At the PBE level, CdIn (space group P-6m2) shows an electronic DOS in a window of about ±0.2 eV centered on the Fermi energy of 0.449 states/eV per atom, a stiffness matrix element C11 of 41.54 GPa, a stiffness matrix element C12 of 34.19 GPa, a stiffness matrix element C13 of 29.64 GPa, a stiffness matrix element C33 of 45.77 GPa and a stiffness matrix element C44 of -0.66 GPa. At the SevenNet-l3i5 (machine-learned potential) level, ruthenium nickel silicide (RuNiSi) (space group F-43m) (remark: without LO-TO splitting) shows a highest optical phonon frequency at Γ of 312 cm⁻¹.